Computed values

r²SCAN gives WCo4Al [P-3m1] a theoretical electronic band gap of 0.00 eV.

LDA gives Al4InScN6 [Cm, no. 8] a theoretical electronic band gap of 2.49 eV.